First-principles data

Crystal & Space group & Case & Theory & Remark & Result & expt. \\
\hline
B2 RhFe & - & in the RhGa lattice & r2SCAN+SOC & - & total magnetic moment per atom 2.20 μB per atom & unstrained RhFe (CsCl-type, Pm-3m): saturation moment per atom 1.85 μB (polycrystal, 52.0 at.% Rh; high-temperature ferromagnetic phase, extrapolated to 0 K, magnetization) \\
CaIr2In2 & I4/mmm & initial structure: Fmmm & rMS-RPBEl & - & computed bandgap 0.00 eV & - \\
Ge7S2SeTe4 & R3m & (0001)-plane biaxial strain: +0.8% & SevenNet-l3i5 (machine-learned potential) & - & elastic strain energy 0.733 meV atom⁻¹; mean biaxial stress (tension positive) 0.575 GPa & - \\
MgZn3Cd2S2Se4 & Cm & - & PBEsol & - & V/N 23.7 Å3/atom & - \\
C4H12Br4FeAs & F-43m & at 2 GPa & HSE06+D3 & doubtful & conduction-band effective mass 2.30 m₀ & - \\
TaW3S4Te4 & Pm & - & r2SCAN+D3(BJ) & - & mass density 8.535 g/cm3; average distance from each atom to its closest neighbor 2.523 angstrom; lattice parameter a 5.836 angstrom; cell length b 3.357 angstrom; c-axis lattice parameter 13.62 angstrom; β (conventional cell) 90.29 degrees & - \\
CSe2 & Cmce & - & evGW@r2SCAN & - & computed bandgap 5.33 eV & - \\
Co2Ag2Ni & I4mm & - & EAM (force field) & - & VRH shear modulus G 36.18 GPa; polycrystalline Young's modulus (Hill) 98.96 GPa; second-order elastic constant C11 178.6 GPa; second-order elastic constant C12 79.80 GPa; second-order elastic constant C13 118.8 GPa; second-order elastic constant C33 130.4 GPa & - \\
MgLi2SiS4 & I-42m & - & PBEsol & - & directionally averaged hole effective mass (harmonic mean) 1.424 m₀; VRH shear modulus G 18.57 GPa; polycrystalline Young's modulus (Hill) 49.09 GPa; second-order elastic constant C11 68.14 GPa; second-order elastic constant C12 45.26 GPa & - \\
MgCdGe2O4 & Pmm2 & - & rev-vdW-DF2 & without LO-TO splitting & highest optical phonon frequency at Γ 647 cm-1 & - \\
K2ZrCl4Br2 & I4/m & - & HSE06 & - & second-order elastic constant C33 17.87 GPa; second-order elastic constant C44 5.49 GPa; Hill-averaged Poisson ratio 0.268; speed of sound (longitudinal, polycrystalline) 2.304 km s⁻¹; shear sound speed (polycrystalline) 1.298 km s⁻¹; θD from elastic constants 135.6 K & - \\
Ca8Rh & Fm-3m & - & r2SCAN & - & V/N 39.1 Å3/atom & - \\
Bi2WO6 & C2/m & (100)-plane biaxial strain: -3% & r2SCAN & - & maximum distance from Bi to its first-shell neighbors 2.675 angstrom; lattice strain Δd/d0 of the (100) planes 3.362 % & - \\
In3AlP3As & P3m1 & - & HSE06 & - & lattice parameter a 4.120 angstrom; c-axis lattice parameter 13.57 angstrom; mass density 4.489 g/cm3; average distance from each atom to its closest neighbor 2.495 angstrom; smallest first-neighbour distance of aluminum 2.372 angstrom; maximum distance from Al to its first-shell neighbors 2.475 angstrom & - \\
BaAgTeF & P4/nmm & in the EuAgTeF lattice & PBEsol & - & VRH shear modulus G 30.73 GPa; polycrystalline Young's modulus (Hill) 82.59 GPa; second-order elastic constant C11 143.0 GPa; second-order elastic constant C12 77.77 GPa; second-order elastic constant C13 77.09 GPa & - \\
Sc3ZrPt2 & P4/mmm & - & SOGGA11 & - & E_form -0.83 eV/atom & - \\
HfRh & P4/mmm & - & LDA (VWN) & - & mean density of states in a window of roughly ±0.2 eV centred on EF 0.966 states/eV per atom; mean magnitude of the group velocity on the Fermi surface 5.130 10⁵ m/s & - \\
NbTaGe & P4/nmm & - & r2SCAN & - & computed bandgap 0.00 eV & - \\
RuIrCo & P3m1 & under 8 GPa pressure & optB88-vdW & - & computed bandgap 0.00 eV & - \\
C5H5NTe3 & P-1 & - & TASK & - & computed bandgap 0.44 eV & - \\
ZrNi2P2 & I4/mmm & - & LAK & - & E_form -0.80 eV/atom & - \\
NbW2AgAl5 & C2 & (100)-plane biaxial strain: +1% & PBEsol & doubtful: it relaxed to a cell whose proportions differ from the given one's by over 8% & mean density of states in a window of roughly ±0.2 eV centred on EF 0.540 states/eV per atom; elastic strain energy 1.688 meV atom⁻¹; mean biaxial stress (tension positive) 1.734 GPa & - \\
U2OsC2 & I4/mmm & (001)-plane biaxial strain: +2.4% & PET-OMat-S (machine-learned potential) & - & elastic strain energy 18.14 meV atom⁻¹; mean biaxial stress (tension positive) 7.873 GPa & - \\
Ga2S2Te & I41md & - & r2SCAN & doubtful & directionally averaged hole effective mass (harmonic mean) 1.701 m₀ & - \\